{"formula": "sodium magnesium manganese oxide (Na₂MgMnO₄)", "sg": "P2/m", "xc": "r2SCAN+U", "valence-band separation E_v1 − E_v2 within the VBM spin channel [eV]": 0.16}
{"formula": "magnesium iron tin oxide (Mg₃₀FeSnO₃₂)", "sg": "P4/mmm", "xc": "r2SCAN+U", "valence-band separation E_v1 − E_v2 within the VBM spin channel [eV]": 0.08}